We ran rev-vdW-DF2 on the transfer of SiI₂ from adsorbed cyclo[C(CH₃)(SiI₂)CHCHCHCH] to the Si-terminated (011) face of PtSi (axis order b < a < c) to leave an adsorbed MeCp ligand (remark: this method missed its lab check) and found that its activation barrier relative to the adsorbed reactant is 1.33 eV.
We ran B2GP-PLYP-D3(BJ)//ωB97X-D3(BJ) on electron ionization of gaseous RhCl₂(NH₂) with neutral loss of RhCl₂ to leave NH₂⁺ and 2 free electrons (remark: not checked against measurements; a ground state's spin is unsure) and found that its thermodynamic threshold energy at 0 K is 13.55 eV.